gaseous NbF4(OtBu), name: (tert-butoxo)tetrafluoroniobium | ωB97M-V//ωB97X-D3(BJ) | Nb 4d share of the extra electron's orbital in the relaxed anion: 70 % | F 2p share of the extra electron's orbital in the relaxed anion: 14 % | O 2p share of the extra electron's orbital in the relaxed anion: 5 % | share of the extra electron's orbital in the relaxed anion that lies outside the free atoms' occupied shells: 10 % | root-mean-square radius of the extra electron's orbital in the relaxed anion: 1.4 Å
gaseous NbCl5(C2H4), name: pentachloro(ethylene)niobium | ωB97M-V//ωB97X-D3(BJ) | Nb 4d share of the extra electron's orbital in the relaxed anion: 66 % | Cl 3p share of the extra electron's orbital in the relaxed anion: 26 % | share of the extra electron's orbital in the relaxed anion that lies outside the free atoms' occupied shells: 5 % | root-mean-square radius of the extra electron's orbital in the relaxed anion: 1.7 Å